Simulation summary

Compound; Space group; System; Functional; DOS near EF (about ±0.4 eV) [states/eV per atom]
BaZnIn; C2/m; neutral Zn interstitial, 24-atom cell; HSE; 0.493